Simulation summary

1. monoclinic HfO2 (P21/c), N on O's site next to Nb on Hf's site, charge -1, spin 1/2, on the O site with 4 Hf at a mean 2.20 Å, about C1 symmetry, nucleus: Nb with 6 O at 2.05 to 2.26 Å and 1 N at 2.12 Å, part of the defect and with the most spin: DD-PBE0 on HSE06 geometries (remark: transition-metal guests' couplings missed their lab check; the orbital term is left out, and may be large) dipolar ⁹³Nb hyperfine coupling T (A∥ = A_iso + 2T) -102 MHz